{"compound": "Cu₄Pd₅", "space_group": "#139", "system": "(101) face, 13.4 Å film", "method": "DFT-r2SCAN", "average DOS within approximately ±0.2 eV of the Fermi level [states/eV per atom]": 0.804}